Simulation summary

NbSnS4 (C2/m, No. 12) by r2SCAN+D3(BJ) → lattice constant a 13.11 Å, cell parameter along the b axis 3.533 Å, c 6.435 Å, ρ 4.328 g cm⁻³, mean nearest-neighbour (NN) spacing 2.492 Å, interaxial angle β in the conventional cell 118.9 °
TaMoAs4 (Cm, No. 8), Nb substitutional on Ta, on 1 of 6 sublattice sites by r2SCAN → lattice constant a 9.216 Å, cell parameter along the b axis 3.381 Å, c 7.754 Å, mean distance between the dopant and its 11 nearest neighbours 2.843 Å, volume change per atom -0.027 %
ordered GaP0.875As0.125 (R3, No. 146), N substitutional on P (site 3 of 3), on 1 of 14 sublattice sites by r2SCAN → lattice constant a 9.396 Å, c 11.55 Å, mean distance between the dopant and its 4 nearest neighbours 2.062 Å, volume change per atom -3.159 %
Ga3BNAs3 (Cm, No. 8) by r2SCAN → lattice constant a 12.04 Å, cell parameter along the b axis 3.684 Å, c 6.427 Å, ρ 5.414 g cm⁻³, mean nearest-neighbour (NN) spacing 2.041 Å, interaxial angle β in the conventional cell 99.30 °
CrRh3 (P63/mmc, No. 194) by r2SCAN → lattice constant a 5.412 Å, c 4.297 Å, ρ 10.99 g cm⁻³, mean nearest-neighbour (NN) spacing 2.652 Å, separation of the closest pair of atoms 2.652 Å
TiIr6Rh (Fm-3m, No. 225), Co substitutional on Rh, on 1 of 4 sublattice sites by r2SCAN → lattice constant a 7.672 Å, mean distance between the dopant and its 12 nearest neighbours 2.704 Å, volume change per atom -0.462 %
Ag2HgGeS4 (I-42m, No. 121), P substitutional on S, on 1 of 16 sublattice sites by r2SCAN → lattice constant a 5.629 Å, c 11.67 Å, mean distance between the dopant and its 4 nearest neighbours 2.395 Å, volume change per atom -0.220 %
Al4Zr2C5 (R-3m), Bi substituting for Zr, 1 in 6 by r2SCAN → lattice constant a 3.369 Å, c 41.27 Å, mean distance between the dopant and its 6 nearest neighbours 2.504 Å, volume change per atom 2.199 %
pyrite-type lead dioxide, Hf substitutional on Pb, on 1 of 8 sublattice sites by r2SCAN → lattice constant a 5.338 Å, volume change per atom -1.578 %
gallium(II) sulfide (GaS) (R-3m, No. 166), Zn substitutional on S, on 1 of 14 sublattice sites by r2SCAN+rVV10 → lattice constant a 3.619 Å, c 22.55 Å, mean distance between the dopant and its 3 nearest neighbours 2.493 Å, volume change per atom -1.330 %
VCrFe (P4/nmm, No. 129) by PBEsol → lattice constant a 2.852 Å, c 8.469 Å, ρ 7.654 g cm⁻³, mean nearest-neighbour (NN) spacing 2.428 Å, separation of the closest pair of atoms 2.428 Å
IrAl6Si2 (P31m, No. 157), Ag substitutional on Ir, on 1 of 6 sublattice sites by r2SCAN → lattice constant a 6.649 Å, c 3.772 Å, mean distance between the dopant and its 9 nearest neighbours 2.657 Å, volume change per atom 0.579 %
GeSiN2O (Pmm2, No. 25), S substitutional on N (next to 1 Ge and 2 Si), on 1 of 16 sublattice sites by HSE06 → lattice constant a 2.992 Å, cell parameter along the b axis 9.102 Å, c 4.847 Å, mean distance between the dopant and its 3 nearest neighbours 2.378 Å, volume change per atom 2.047 %
ZrAlMoN3 (I4mm, No. 107) by r2SCAN → lattice constant a 3.061 Å, c 13.14 Å
MgFe6P4 (P-6m2), O substituting for P (6-fold site), 1 in 12 by r2SCAN (remark: doubtful: the cells may be in different spin or electronic states, so their differences needn't come from the stated change) → lattice constant a 6.769 Å, c 3.355 Å, mean distance between the dopant and its 6 nearest neighbours 2.321 Å, volume change per atom 7.117 %
Cu3AsTe4 (Pmn21, No. 31) by r2SCAN → lattice constant a 8.416 Å, cell parameter along the b axis 7.235 Å, c 6.949 Å
ordered GaTe0.375Se0.625 (Cm, No. 8) by r2SCAN+D3(BJ) → lattice constant a 16.56 Å, cell parameter along the b axis 3.885 Å, c 13.41 Å
MgGd3O (R-3m, No. 166), Cd substitutional on Mg, on 1 of 6 sublattice sites by PBEsol → lattice constant a 6.792 Å, c 8.350 Å, mean distance between the dopant and its 12 nearest neighbours 3.390 Å, volume change per atom -0.456 %
Ni2Cu4Al9 (P-3m1, No. 164) by r2SCAN → lattice constant a 4.088 Å, c 14.68 Å
pyrite-type platinum pernitride, vanadium substitutional on Pt, on 1 of 8 sublattice sites by r2SCAN → lattice constant a 4.834 Å, mean distance between the dopant and its 6 nearest neighbours 2.077 Å, volume change per atom 0.350 %
Ba4HfRu3O12 (R-3m, No. 166) by r2SCAN → lattice constant a 5.801 Å, c 28.74 Å, ρ 7.275 g cm⁻³, mean nearest-neighbour (NN) spacing 2.173 Å, mean nearest-neighbour (NN) distance of ruthenium for a coordination number of 6 2.003 Å
PdAu4Al (Amm2, No. 38), Ag substitutional on Pd, on 1 of 6 sublattice sites by r2SCAN → lattice constant a 4.142 Å, cell parameter along the b axis 4.000 Å, c 12.01 Å, mean distance between the dopant and its 12 nearest neighbours 2.883 Å, volume change per atom 0.590 %
In2AlP3 (C2221, No. 20), Sn substitutional on In (site 1 of 2), on 1 of 8 sublattice sites by r2SCAN → lattice constant a 5.804 Å, cell parameter along the b axis 17.15 Å, c 5.790 Å, mean distance between the dopant and its 4 nearest neighbours 2.616 Å, volume change per atom 0.760 %
chalcopyrite zinc germanium arsenide, Ni substitutional on Zn, Ni doping level: 25% by r2SCAN → lattice constant a 5.622 Å, c 11.14 Å, volume change per atom -2.312 %
ordered In0.8Ga0.2P0.6Sb0.4 (Imm2, No. 44) by HSE06 → lattice constant a 4.282 Å, cell parameter along the b axis 4.301 Å, c 30.42 Å, ρ 5.130 g cm⁻³, mean nearest-neighbour (NN) spacing 2.603 Å, mean nearest-neighbour (NN) distance of gallium for a coordination number of 4 2.559 Å
Hg2Mo2O7 (P-1, No. 2), vanadium substitutional on Mo (site 1 of 2), on 1 of 8 sublattice sites by r2SCAN → lattice constant a 7.062 Å, cell parameter along the b axis 7.115 Å, c 8.112 Å, mean distance between the dopant and its 4 nearest neighbours 1.772 Å, volume change per atom -2.734 %
ordered GaP0.125As0.875 (Cm, No. 8), Zn substitutional on Ga (site 2 of 8), on 1 of 16 sublattice sites by r2SCAN → lattice constant a 26.19 Å, cell parameter along the b axis 3.974 Å, c 6.903 Å, mean distance between the dopant and its 4 nearest neighbours 2.426 Å, volume change per atom -0.237 %
Cd3Hg4Te7 (Cm), Ga substituting for Hg (site 1 of 4), 1 in 8 by r2SCAN → lattice constant a 33.07 Å, cell parameter along the b axis 4.670 Å, c 6.534 Å, mean distance between the dopant and its 4 nearest neighbours 2.713 Å, volume change per atom -0.193 %
Al2NAs (Pmn21, No. 31) by r2SCAN → lattice constant a 3.481 Å, cell parameter along the b axis 6.331 Å, c 5.606 Å, ρ 3.841 g cm⁻³, mean nearest-neighbour (NN) spacing 2.038 Å, mean nearest-neighbour (NN) distance of arsenic for a coordination number of 4 2.384 Å
La2AgCu4Ge3 (P-4m2, No. 115) by r2SCAN → lattice constant a 4.297 Å, c 9.964 Å
ordered In0.25Al0.75As0.25Sb0.75 (Pm, No. 6) by r2SCAN → lattice constant a 7.527 Å, cell parameter along the b axis 4.342 Å, c 7.549 Å
Ge7C (Pm) by r2SCAN → lattice constant a 6.288 Å, cell parameter along the b axis 3.804 Å, c 6.624 Å